{"formula": "N4 Ti1 V1 Zr2", "sg": "Cmmm, no. 65", "xc": "DFT-LDA", "density of states N(E) averaged over approximately E_F ± 0.2 eV [states/eV per atom]": 0.504, "spin polarization near E_F [%]": -2.46, "maximum local spin moment [μB]": 0.806}
{"formula": "Sr3Sc2O7", "sg": "I4/mmm", "xc": "r²SCAN", "density of states N(E) averaged over approximately E_F ± 0.4 eV [states/eV per atom]": 0.904}